| crystal | symmetry | system | theory | remark | result |
|---|---|---|---|---|---|
| clean Ru(0001) | - | Cl atom (bonded to 3 Ru of the surface) of the adsorbed product of the step MoO2Cl2 → MoO2Cl* + Cl*, coverage 0.99 per nm² | PBEsol ΔSCF on r2SCAN+rVV10 geometries | not checked against measurements; the product may have lower forms | Cl 2p3/2 XPS chemical shift referenced to Cl bonded to Mo in the free MoO2Cl2 molecule after addition of the adsorbate-free surface's work function -2.48 eV |
| Ir(Me-amd) adsorbed on Ir(111) | - | Me-amd: N,N'-dimethylacetamidinate | r2SCAN+rVV10//rev-vdW-DF2 | the same calculation in rev-vdW-DF2 missed its lab check | reaction energy to form it from solid iridium and gaseous CH4, NH3 and H2 4.67 eV |
| gas-phase reaction MoCl6 + NH3 → MoCl5(NH2) + HCl | - | - | ωB97M-V//PBE0-D3(BJ) | not checked against measurements | ΔH_rxn at 298 K -17.6 kJ/mol; ΔG (298 K, 1 bar) -23 kJ/mol; ΔG (500 K, 1 bar) -27 kJ/mol; ΔG (700 K, 1 bar) -32 kJ/mol |
| an isolated pair of neutral Se and Pd atoms | - | lowest electronic state found, spin-unrestricted | scalar-relativistic r2SCAN | - | Nα − Nβ at R = 0.4 Å 2; Nα − Nβ at R = 0.45 Å 0.00; Nα − Nβ at R = 0.5 Å 0.00; Nα − Nβ at R = 0.6 Å 0.00; Nα − Nβ at R = 0.7 Å 0.00; Nα − Nβ at R = 0.8 Å 0.00 |
| gas-phase reaction SnFI⁻ → SnF⁻ + I | - | - | ωB97M-V//ωB97X-D3(BJ) | not checked against measurements | energy change on dissociation at 0 K 3.20 eV |
| anatase cell of 8 TiO2 units in which neodymium replaces 1 of the titanium atoms and fluorine replaces 1 of the oxygen atoms | - | lowest arrangement found, stress-free, space group Cm, the ideal anatase cell's axes a ≤ b | PBEsol on r2SCAN+rVV10 geometries | this method missed its lab check; its symmetry isn't settled | ε∞ along a 5.71; ε∞ (E ∥ b) 6.27; high-frequency relative permittivity parallel to the c axis 5.70 |
| gas-phase dissociative ionization e⁻ + HfEtCl → HfEt⁺ (rearranged) + Cl + 2 e⁻ | - | - | PBE0-D3(BJ)//ωB97X-D3(BJ) | not checked against measurements; the spin-orbit correction may lower a closed shell slightly too much | thermodynamic threshold energy at 0 K 11.39 eV |
| otherwise H-covered Si(001)-2×1 with rebonded SB steps | - | reaction GeH2(g) → GeH2* (addition to dangling bonds; the Ge atom bridges the two sites) at two neighbouring rebonded atoms at a step's foot (bare Si and bare Si), 4.73 nm² cell | r2SCAN+rVV10 | - | ZPE contribution to the overall reaction energy, from the separated reactants to the product 0.14 eV |
| β-silicon nitride | - | Se_N defect, on the N site with 3 Si neighbours at a mean 1.73 Å, net spin 1 μB at charge 0 and 0 μB at charge -1 | DD-r2SCAN + one-dimensional multiphonon theory with HSE06 coupling | one charge is never the lowest (negative U); such values missed their lab check badly, and real capture can be far faster | electron capture cross section by direct multiphonon emission at 300 K for the defect in charge state 0 9.4e-18 cm² |
| Ga2O3 with an amorphous structure | - | Ga atom (bonded to 5 O; to 6 O without the defect; 2.26 Å from the defect) at an O vacancy holding one H (charge -1; as H on metal; the missing O was bonded to 4 Ga; nearest metals Ga at 1.9 Å, Ga at 2.1 Å, Ga at 2.2 Å, Ga at 2.3 Å and Ga at 3.2 Å) | HSE06 on r2SCAN geometries | such values missed their lab check; a learned potential made the glass; metals trap two of the electrons, and in HSE06 such forms are almost never as stable as charge +1 | gallium-71 quadrupolar coupling C_Q -20.2 MHz |
| free pair of neutral arsenic and niobium atoms | - | lowest electronic state found, head-on collision, by centre-of-mass energy | scalar-relativistic Hartree-Fock | not checked against measurements | distance of closest approach at 1000 eV 0.620 Å; distance of closest approach at 3000 eV 0.4435 Å |
| elementary step SiH2* + * → SiH* + H* on Mo(321) | - | - | harmonic transition-state theory on r2SCAN+rVV10//rev-vdW-DF2 | the same calculation in rev-vdW-DF2 missed its lab check on barriers; the saddle is mainly another motion than the bond's breaking | log10(kf/s⁻¹) at 200 °C 11.3; log10(kf/s⁻¹) at 300 °C 11.6; log10(kf/s⁻¹) at 400 °C 11.8; common logarithm of the rate constant of the back reaction in s⁻¹ per site, at 300 °C and unit coverages 6.4 |
| Ge-O bond breaking by H3PO4(aq) in GeO2 modeled as a Ge(OH)3-OGeH3 cluster | - | 3 further explicit waters, etchant at 1 mol/L, associative path | r2SCAN-D4/SMD//B3LYP-D4 | this method missed its lab check | Gibbs free energy change from the separated reactants to the product complex at 25 °C 10.2 kJ/mol |
| amorphous Ta2O5 with 4.7×10¹⁴ OH/cm² | - | reaction [C4H9O3P]H* + MoCl5 → [C4H9O3P]MoCl4* + HCl at a full inhibitor layer of butylphosphonic acid (bound by BuPO3H2 + OH* → PC4H10O3* + H2O; 4.7 per nm²), less one molecule per cell,, 1.27 nm² cell, gas at 10 Pa | transition-state theory on rev-vdW-DF2//r2SCAN+rVV10 | not checked against measurements; a chelated product may be lower; from a constrained structure, not a true saddle; one patch of a glass that a learned potential made; the products lie above the transition state; the reference layer relaxed to a lower form; the separated products may be too high; the slab has a lower form; with estimated vibrations | log10 of the net rate per site in s⁻¹ at 250 °C, ignoring competing reactions 3.0; log10 of the net rate per site in s⁻¹ at 400 °C, ignoring competing reactions 2.6; log10 of the net rate per site in s⁻¹ at 550 °C, ignoring competing reactions 2.3 |
| single Cu adatom on bare α-quartz SiO2(0001), closed by siloxane bridges | - | - | rev-vdW-DF2 | the same calculation in r2SCAN+rVV10 missed its lab check on metal adatoms | E_ads (vs. isolated atom, negative = bound) -0.133 eV |
| gas-phase electron–Se(SiH3)Cl collision process yielding the Se(SiH3)⁺ fragment ion, a neutral Cl atom and 2 free electrons | - | - | r2SCAN-D4//ωB97X-D3(BJ) | not checked against measurements | thermodynamic threshold energy at 0 K 11.66 eV |
| oxidation of the Ga–P bond in Ga(OH)2(H2O)-PH2 (a cluster model of GaP) by aqueous H2O2 in the presence of H3O⁺ | - | 3 further explicit waters, etchant at 1 mol/L, its parts already together, multistep oxidation | r2SCAN-D4/SMD//B3LYP-D4 | this method missed its lab check; includes the metal's uptake of water; the metal may hold too few waters | Gibbs energy of the third intermediate relative to the separated reactants (with the bond whole and a new group other than water on the metal after the oxidant has split, 25 °C) -369.0 kJ/mol; free energy of TS4 (2 hydrogen transfers) relative to the isolated reactants at 25 °C -355.7 kJ/mol; Gibbs energy of the fourth intermediate relative to the separated reactants (with the bond whole and a new group other than water on the metal after the oxidant has split, 25 °C) -358.2 kJ/mol; free energy of TS5 (Ga-P bond breaking) at 25 °C with respect to the separated reactants -346.3 kJ/mol; Gibbs free energy change from the separated reactants to the product complex at 25 °C -387.4 kJ/mol |
| Si32P4O74 model of phosphosilicate glass with one phosphorus atom per eight silicon atoms | - | one CH4 molecule, at one cell's bottleneck, centred 2.82 Å from the nearest atom of the undisturbed glass, closest contact H to O 2.44 Å | PBE0-D3(BJ) on r2SCAN+rVV10 geometries | not checked against measurements; the glass is a bond-switching model; bonds of the glass change; the gas only turns or shifts at the saddle; counted from a lower form of the glass; one of the path's saddles is unconfirmed, so the barrier may be too low | percolation barrier for permeation through the glass, measured from the free gas 1.31 eV; diffusion energy barrier ΔE_diff (top of the easiest pathway through the glass, with the lowest-energy site as zero) 1.59 eV |
| aluminum nitride | - | Mo_i defect | r2SCAN with HSE06 band edges | a lower state may be missing; less sure for a partly filled d or f shell; an unsure finite-size correction; the host's gap may be too narrow | (3+/2+) triple donor level above the valence band 1.87 eV; (3+/2+) triple donor level below the conduction band 3.72 eV; (2+/+) double donor level above the valence band 2.81 eV; (2+/+) double donor level below the conduction band 2.78 eV |
| HfO2:Ca (Pca2₁, 3.12% cation-site substitution, 1.56% of O sites vacant for charge balance) | - | (111) film at +3% biaxial strain, one quasi-random Hf31CaO63 cell, lowest unconstrained path found for polarization reversal in 32 formula units | PBEsol | not checked against measurements | activation barrier for ferroelectric switching 15.7 meV per formula unit |
| splitting of AlH(CH3)Br* into AlHBr* and CH3* on Al-terminated γ-TiAl(110) | - | - | harmonic transition-state theory on r2SCAN+rVV10//rev-vdW-DF2 | the same calculation in rev-vdW-DF2 missed its lab check on barriers; the slab's lower magnetic state isn't used | log10(kf/s⁻¹) at 200 °C 8.0; log10(kf/s⁻¹) at 300 °C 8.8; log10(kf/s⁻¹) at 400 °C 9.3; common logarithm of the rate constant of the back reaction in s⁻¹ per site, at 300 °C and unit coverages 12.0; log10 of the probability of reaction per surface impingement from the gas at 300 °C 0.0 |
| free pair of neutral sulfur and platinum atoms | - | lowest electronic state found, spin-unrestricted | scalar-relativistic r2SCAN | - | Nα − Nβ at R = 0.7 Å 0.00; Nα − Nβ at R = 0.8 Å 0.00; Nα − Nβ at R = 0.9 Å 2; Nα − Nβ at R = 1 Å 2; Nα − Nβ at R = 1.1 Å 2; Nα − Nβ at R = 1.2 Å 2 |
| Ba3Ir4Ge16 | I4/mmm, tetragonal | r2SCAN structure | r2SCAN+SOC + Boltzmann transport with a constant mean free path | the same calculation in r2SCAN missed its lab check | 295 K Hall concentration (unsigned, from the mean Hall coefficient) 0.810 ×10²² cm⁻³; ratio of Hall mobility to mean free path (in nm) at 295 K 2.45 cm² V⁻¹ s⁻¹ |
| the reaction SiBr2I* → SiBr2* + I* on Si-terminated TaSi2(10-12) | - | - | harmonic transition-state theory on RPBE//rev-vdW-DF2 | the surface itself rearranges | common logarithm of the rate constant of the back reaction in s⁻¹ per site, at 300 °C and unit coverages 10.5 |